DFT results

| crystal | system | functional | remark | Co 2p3/2 core-level shift with respect to the substrate line [eV] |
|---|---|---|---|---|
| clean (0001) surface of cobalt | surface Co atom (bonded to 2 H and 9 Co; 0.1 Å above the adsorbate-free surface's top heavy atom) beside reacted H2Se (split into Se (on Co) and 2 × H (on Co)), 1.19 nm⁻² coverage | RPBE ΔSCF on r²SCAN+rVV10 geometries | its lab check passed, but had no case like this; other products may be lower; about the mean of a spin-split line | -0.16 |